DFT results

Q: What does PBEsol+DMFT give for the neutral point defect V_{Cs} in CsFe₂S₃ (C2/m, No. 12) (24-atom cell)?
A: The largest lasting moment of a d shell in the paramagnet is 0.955 μB and the largest instantaneous moment of a d shell is 2.076 μB.

Q: What does DFT-PBEsol give for Te substituting for Sb in CdSb2 (I4122) (1 in 16)?
A: The density of states within about 0.4 eV of the Fermi level is 0.217 states/eV per atom.

Q: What does r2SCAN+rVV10 give for a CoNi₂Cu₅(11-20) slab (R3m, No. 160) (6.2 Å film)?
A: The work function is 4.50 eV.

Q: What does BEEF-vdW give for Sr₃Cu₂AgZn₃ (P-62c, No. 190) (remark: doubtful: it includes the strain energy of another functional's geometry)?
A: The formation energy is -0.17 eV per atom.

Task: estimate the DFT-PBEsol result for Nb₅Ir₄Rh (P4/mmm, No. 123).
Answer: bulk modulus 272 GPa

Q: What does DFT-HSE06 give for RhPt₄Al₅ (P4/m, No. 83)?
A: The calculated band gap is 0.00 eV.

Task: estimate the DFT-r2SCAN result for an InGa₄NAs₄(010) slab (Cm, No. 8) (7.8 Å film).
Answer: calculated smallest direct gap 1.403 eV

Task: estimate the HISS result for an YGe₂NbO₆(010) slab (Amm2, No. 38) (9.3 Å film).
Answer: calculated band gap 4.27 eV